Simulation summary

- Ba2ZrGeO6 in P4/mmm, no. 123: rigid-ion Morse (force field) bulk modulus 182 GPa
- Cs2KInBr2Cl2 in P2/m, no. 10: GGA-PBEsol bulk modulus 16 GPa
- CuAlSnTe4 in I-4, no. 82: GGA-PBEsol bulk modulus 31 GPa
- SnSi4C3Ge2 in Cm, no. 8: PET-OMAD-S (machine-learned potential) bulk modulus 128 GPa
- Pb5SnTe6 in C2/m, no. 12: PET-MAD-S 1.6 (machine-learned potential) bulk modulus 38 GPa
- RbAgH2Br4 in I222, no. 23: GGA-PBEsol bulk modulus 12 GPa
- BAl4As4Sb in I-4m2, no. 119: GGA-PBEsol bulk modulus 74 GPa
- Na2PH in I4mm, no. 107: PET-OMAD-S (machine-learned potential) bulk modulus 23 GPa
- TaCo2In in Fm-3m, no. 225: MACE-MPA-0 (machine-learned potential) bulk modulus 193 GPa
- Ta2Mo5 in I4/mmm: GGA-PBEsol bulk modulus 260 GPa
- ordered AlP0.75As0.25 in I-42m, no. 121: GFN1-xTB (tight binding) bulk modulus 69 GPa
- NaLi2AlF6 in R-3, no. 148: GGA-PBEsol bulk modulus 60 GPa
- Ba4CuAg7 in Fmm2, no. 42: GGA-PBEsol bulk modulus 40 GPa
- ZnSc4As4S in R3m: PET-OMat-S (machine-learned potential) bulk modulus 52 GPa
- V2Ir3Ga in P4/mmm, no. 123: MACE-MPA-0 (machine-learned potential) bulk modulus 249 GPa
- TiMo3S5Te3 in P3m1, no. 156: HSE06+D3(BJ) bulk modulus 63 GPa